Simulation summary

* reaction NH2* → NH* + H* on Mo(110) precovered with 12.5 NH per nm², slab cell with a surface area of 1.12 nm²: optB88-vdW//rev-vdW-DF2 (remark: the same calculation in rev-vdW-DF2 missed its lab check on clean surfaces' barriers; the barrier may be too high, as the path starts above the reactants' lowest state) ETS − EIS, with the adsorbed reactant as initial state 1.13 eV, change in transition-state energy from the clean surface, with both energies relative to the gas 1.18 eV
* an adlayer of NH2 on Si-terminated TiSi(210) (axes b < c < a), 0.97 nm² cell: rev-vdW-DF2 (remark: lies above a mixture of thinner and denser layers in rev-vdW-DF2) Φ at 10.3 adsorbates per nm² 2.62 eV, mean atoms-in-molecules (Bader) net charge per adsorbate at 10.3 per square nanometre -0.69 e